| Crystal | Theory | W-H distance (reacting bond in the first reactant) [Å] | W-H Mayer bond order (reacting bond in the first reactant) | Hirshfeld charge on the W in the first reactant [e] | Si-N distance (reacting bond in the second reactant) [Å] | Si-N Mayer bond order (reacting bond in the second reactant) | Hirshfeld charge on the Si in the second reactant [e] |
|---|---|---|---|---|---|---|---|
| gas-phase ligand exchange WH2Cp2 + SiH3N(CH3)2 → WH(N(CH3)2)Cp2 + SiH4 | ωB97X-D3(BJ) | 1.70 | 0.90 | 0.17 | 1.72 | 1.11 | 0.34 |